DFT results

Compound  Symmetry  Theory  Result
Pd$_{2}$ScLi  P4/mmm, No. 123  DFT-r2SCAN  color coordinate L* 78; redness (a*) 1; b* 1; chroma (C*$_{ab}$) 2
Zn$_{3}$NiBa$_{4}$  Pmm2, No. 25  DFT-r2SCAN  Ba 5d partial density of states at the Fermi level per eV per Ba atom 0.98; Ni 3d partial density of states at the Fermi level per eV per Ni atom 0.32; Zn 3d partial density of states at the Fermi level per eV per Zn atom 0.007
PaSc$_{2}$Tl$_{2}$Se$_{6}$  C2/m, No. 12  r2SCAN+rVV10 shifted to the HSE06 gap  refractive index for 589 nm light polarised at an angle of 11° to the b-axis 2.61; RI at 589 nm (39° from the c axis) 2.63; refractive index at 589 nm in a direction 25° from the a axis 2.76
Mg$_{2}$B$_{24}$C  P$\bar{4}$n2, No. 118  DFT-r2SCAN  B 2p orbital occupancy per atom 2.4; occupied B 2p band center relative to the valence band maximum -4.76 eV; C 2p orbital occupancy per atom 3.5; occupied C 2p band center relative to the valence band maximum -3.79 eV